Calculated properties

Calculations on a neutral Ca atom interacting with a neutral Fe atom in vacuum (lowest electronic state found, spin-unrestricted) with scalar-relativistic r2SCAN (remark: spin-contaminated, so the true ground state's may differ) yield a net number of unpaired spins at a separation of 2 Å of 2.
With scalar-relativistic r2SCAN, we obtain for a neutral Ca atom interacting with a neutral Sc atom in vacuum (lowest electronic state found, spin-unrestricted) a net number of unpaired spins at a separation of 1.8 Å of 3, a net number of unpaired spins at a separation of 2 Å of 3, a net number of unpaired spins at a separation of 2.2 Å of 3 and a net number of unpaired spins at a separation of 2.4 Å of 3.
Calculations on a neutral Cl atom interacting with a neutral Mo atom in vacuum (lowest electronic state found, spin-unrestricted) with scalar-relativistic CCSD(T) (remark: unlike r2SCAN's) yield a net number of unpaired spins at a separation of 0.4 Å of 1, a net number of unpaired spins at a separation of 0.45 Å of 1, a net number of unpaired spins at a separation of 1.4 Å of 1, a net number of unpaired spins at a separation of 1.5 Å of 3 and a net number of unpaired spins at a separation of 1.6 Å of 3.
With scalar-relativistic r2SCAN, we obtain for a neutral Na atom interacting with a neutral Hf atom in vacuum (lowest electronic state found, spin-unrestricted) a net number of unpaired spins at a separation of 1.2 Å of 3, a net number of unpaired spins at a separation of 1.3 Å of 3, a net number of unpaired spins at a separation of 1.4 Å of 3, a net number of unpaired spins at a separation of 1.5 Å of 3, a net number of unpaired spins at a separation of 1.6 Å of 3 and a net number of unpaired spins at a separation of 1.8 Å of 3.
Calculations on a neutral Mn atom interacting with a neutral Te atom in vacuum (lowest electronic state found, spin-unrestricted) with scalar-relativistic r2SCAN yield a net number of unpaired spins at a separation of 0.8 Å of 1, a net number of unpaired spins at a separation of 0.9 Å of 1, a net number of unpaired spins at a separation of 1 Å of 3, a net number of unpaired spins at a separation of 1.1 Å of 3, a net number of unpaired spins at a separation of 1.2 Å of 3 and a net number of unpaired spins at a separation of 1.3 Å of 5.
Calculations on an isolated pair of neutral I and Lu atoms (lowest electronic state found, spin-unrestricted) with scalar-relativistic PBE0 (remark: unlike r2SCAN's) yield a net number of unpaired spins at a separation of 0.4 Å of 2, a net number of unpaired spins at a separation of 1 Å of 0.00, a net number of unpaired spins at a separation of 1.2 Å of 2, a net number of unpaired spins at a separation of 1.3 Å of 2 and a net number of unpaired spins at a separation of 1.6 Å of 0.00.
Calculations on a neutral Ca atom interacting with a neutral Kr atom in vacuum (lowest electronic state found, spin-unrestricted) with scalar-relativistic r2SCAN yield a net number of unpaired spins at a separation of 0.6 Å of 0.00, a net number of unpaired spins at a separation of 0.7 Å of 0.00, a net number of unpaired spins at a separation of 0.8 Å of 0.00, a net number of unpaired spins at a separation of 0.9 Å of 0.00, a net number of unpaired spins at a separation of 1 Å of 4 and a net number of unpaired spins at a separation of 1.1 Å of 4.
Calculations on a neutral Y atom interacting with a neutral Cd atom in vacuum (lowest electronic state found, spin-unrestricted) with scalar-relativistic LDA (remark: unlike r2SCAN's) yield a net number of unpaired spins at a separation of 0.4 Å of 1, a net number of unpaired spins at a separation of 0.8 Å of 1, a net number of unpaired spins at a separation of 0.9 Å of 1 and a net number of unpaired spins at a separation of 2.6 Å of 1.
With scalar-relativistic PBE0, we obtain for a neutral Cl atom interacting with a neutral La atom in vacuum (lowest electronic state found, spin-unrestricted) (remark: unlike r2SCAN's) a net number of unpaired spins at a separation of 1.3 Å of 2, a net number of unpaired spins at a separation of 1.6 Å of 0.00, a net number of unpaired spins at a separation of 2 Å of 0.00 and a net number of unpaired spins at a separation of 2.2 Å of 0.00.
Calculations on a neutral V atom interacting with a neutral Hg atom in vacuum (lowest electronic state found, spin-unrestricted) with scalar-relativistic r2SCAN yield a net number of unpaired spins at a separation of 0.3 Å of 1, a net number of unpaired spins at a separation of 0.35 Å of 1, a net number of unpaired spins at a separation of 0.4 Å of 3, a net number of unpaired spins at a separation of 0.45 Å of 3, a net number of unpaired spins at a separation of 0.5 Å of 3 and a net number of unpaired spins at a separation of 0.6 Å of 3.
Calculations on a neutral Ti atom interacting with a neutral Zr atom in vacuum (lowest electronic state found, spin-unrestricted) with scalar-relativistic r2SCAN yield a net number of unpaired spins at a separation of 0.25 Å of 2, a net number of unpaired spins at a separation of 0.3 Å of 2, a net number of unpaired spins at a separation of 0.35 Å of 4, a net number of unpaired spins at a separation of 0.4 Å of 4, a net number of unpaired spins at a separation of 0.45 Å of 2 and a net number of unpaired spins at a separation of 0.5 Å of 0.00.
Calculations on an isolated pair of neutral B and Ni atoms (lowest electronic state found, spin-unrestricted) with scalar-relativistic PBE0 (remark: unlike r2SCAN's) yield a net number of unpaired spins at a separation of 0.25 Å of 1 and a net number of unpaired spins at a separation of 0.3 Å of 1.
With scalar-relativistic r2SCAN, we obtain for a neutral S atom interacting with a neutral Pb atom in vacuum (lowest electronic state found, spin-unrestricted) a net number of unpaired spins at a separation of 0.3 Å of 2, a net number of unpaired spins at a separation of 0.35 Å of 2, a net number of unpaired spins at a separation of 0.4 Å of 2, a net number of unpaired spins at a separation of 0.45 Å of 4, a net number of unpaired spins at a separation of 0.5 Å of 2 and a net number of unpaired spins at a separation of 0.6 Å of 2.
With scalar-relativistic LDA, we obtain for a neutral Na atom interacting with a neutral Ti atom in vacuum (lowest electronic state found, spin-unrestricted) (remark: unlike r2SCAN's) a net number of unpaired spins at a separation of 0.15 Å of 1.
Calculations on a neutral O atom interacting with a neutral Hg atom in vacuum (lowest electronic state found, spin-unrestricted) with scalar-relativistic Hartree-Fock (remark: unlike r2SCAN's) yield a net number of unpaired spins at a separation of 1.6 Å of 2 and a net number of unpaired spins at a separation of 1.8 Å of 2.
With scalar-relativistic r2SCAN, we obtain for an isolated pair of neutral Na and W atoms (lowest electronic state found, spin-unrestricted) a net number of unpaired spins at a separation of 0.6 Å of 3, a net number of unpaired spins at a separation of 0.7 Å of 1, a net number of unpaired spins at a separation of 0.8 Å of 1, a net number of unpaired spins at a separation of 0.9 Å of 1, a net number of unpaired spins at a separation of 1 Å of 1 and a net number of unpaired spins at a separation of 1.1 Å of 3.
With scalar-relativistic MP2, we obtain for an isolated pair of neutral Al and Tc atoms (lowest electronic state found, spin-unrestricted) (remark: unlike r2SCAN's) a net number of unpaired spins at a separation of 0.25 Å of 0.00, a net number of unpaired spins at a separation of 0.3 Å of 0.00, a net number of unpaired spins at a separation of 0.35 Å of 0.00, a net number of unpaired spins at a separation of 1.2 Å of 0.00, a net number of unpaired spins at a separation of 1.6 Å of 2 and a net number of unpaired spins at a separation of 1.8 Å of 2.
With scalar-relativistic MP2, we obtain for an isolated pair of neutral Br and Y atoms (lowest electronic state found, spin-unrestricted) (remark: less sure, as one determinant describes the pair poorly; unlike r2SCAN's) a net number of unpaired spins at a separation of 1.2 Å of 0.00.
Calculations on a neutral W atom interacting with a neutral Au atom in vacuum (lowest electronic state found, spin-unrestricted) with scalar-relativistic r2SCAN yield a net number of unpaired spins at a separation of 1 Å of 5, a net number of unpaired spins at a separation of 1.1 Å of 5, a net number of unpaired spins at a separation of 1.2 Å of 5, a net number of unpaired spins at a separation of 1.3 Å of 5, a net number of unpaired spins at a separation of 1.4 Å of 5 and a net number of unpaired spins at a separation of 1.5 Å of 5.
With scalar-relativistic CCSD(T), we obtain for an isolated pair of neutral Li and Cr atoms (lowest electronic state found, spin-unrestricted) (remark: unlike r2SCAN's) a net number of unpaired spins at a separation of 0.2 Å of 1 and a net number of unpaired spins at a separation of 0.25 Å of 1.
With scalar-relativistic LDA, we obtain for a neutral Fe atom interacting with a neutral Pb atom in vacuum (lowest electronic state found, spin-unrestricted) (remark: unlike r2SCAN's) a net number of unpaired spins at a separation of 0.4 Å of 0.00, a net number of unpaired spins at a separation of 1.2 Å of 0.00 and a net number of unpaired spins at a separation of 1.4 Å of 0.00.
Calculations on an isolated pair of neutral Be and Mn atoms (lowest electronic state found, spin-unrestricted) with scalar-relativistic MP2 (remark: unlike r2SCAN's) yield a net number of unpaired spins at a separation of 2 Å of 7.
With scalar-relativistic Hartree-Fock, we obtain for a neutral N atom interacting with a neutral Rh atom in vacuum (lowest electronic state found, spin-unrestricted) (remark: unlike r2SCAN's) a net number of unpaired spins at a separation of 0.7 Å of 2, a net number of unpaired spins at a separation of 1.2 Å of 2 and a net number of unpaired spins at a separation of 1.3 Å of 2.
Calculations on a neutral Rb atom interacting with a neutral Au atom in vacuum (lowest electronic state found, spin-unrestricted) with scalar-relativistic Hartree-Fock (remark: unlike r2SCAN's) yield a net number of unpaired spins at a separation of 0.45 Å of 2.